rev-vdW-DF2 gives an ordered monolayer of the phosphonic acid C6H7O3P (R-PO(OH)2 → RPO3H* + H*, R = phenyl, H* on a surface anion) on bare hex-La2O3(0001) (2-molecule cell, 2.99 molecules/nm²) (remark: this kind of calculation missed its lab check; such tilts were far too large; protons moved, so the layer isn't quite the equation's product; includes a rearrangement of the surface) a mean θ_tilt (tail axis to surface normal) of 20.5 deg.

rev-vdW-DF2 gives an ordered monolayer of the aminosilane C16H21NSi (O-H* + R-SiMe2(NMe2) → O-SiMe2R* + HNMe2, R = biphenyl-4-yl) on OH-terminated 4H-SiC(0001), one OH per outermost Si atom (2-molecule cell, 3.05 molecules/nm²) (remark: this kind of calculation missed its lab check; on the hexagonally stacked one of this polytype's two terraces; such tilts were far too large) a mean θ_tilt (tail axis to surface normal) of 36 deg.

rev-vdW-DF2 gives an ordered monolayer of the amine C6H7N (R-NH2 → RNH2*, R = phenyl) on clean Au(111) (2-molecule cell, 4.58 molecules/nm²) (remark: this kind of calculation missed its lab check; such tilts were far too large; without the herringbone reconstruction; no molecule is bonded to the surface) a mean θ_tilt (tail axis to surface normal) of 44 deg.

rev-vdW-DF2 predicts that an ordered monolayer of the thiol C18H38S (R-SH → RS* + ½ H2, R = octadecyl) on clean Ti(0001) (2-molecule cell, 3.85 molecules/nm²) (remark: this kind of calculation missed its lab check; r2SCAN+rVV10's magnetism here may be an artefact; such tilts were far too large; without spin, though the layer may be magnetic) has a mean θ_tilt (tail axis to surface normal) of 50 deg.

rev-vdW-DF2 predicts that an ordered monolayer of the carboxylic acid C13H26O2 (R-COOH → RCOO* + ½ H2, R = dodecyl) on clean NiAl(110) surface (2-molecule cell, 3.46 molecules/nm²) (remark: this kind of calculation missed its lab check; such tilts were far too large) has a mean θ_tilt (tail axis to surface normal) of 52 deg.

rev-vdW-DF2 predicts that an ordered monolayer of the thiol C6H5F9S (R-SH → RS* + H*, R = 1H,1H,2H,2H-perfluorohexyl, H* on a surface anion) on bare rutile TiO2(110) (2.09 molecules per nm², 2 per cell) (remark: this kind of calculation missed its lab check; sensitive to the slab's thickness; such tilts were far too large) has a mean θ_tilt (tail axis to surface normal) of 62 deg.

rev-vdW-DF2 gives an ordered monolayer of the alcohol C8H18O (R-OH → RO* + ½ H2, R = octyl) on clean RuAl(110) surface (2-molecule cell, 5.32 molecules/nm²) (remark: this kind of calculation missed its lab check; r2SCAN+rVV10's magnetism here may be an artefact; such tilts were far too large) a mean θ_tilt (tail axis to surface normal) of 32 deg.